When Mg2YCu2 in I4/mmm (on the lattice of Mg2YPd2) is calculated with GGA-PBEsol, the lowest optical phonon at the zone centre (negative if imaginary) is 111.1 cm⁻¹.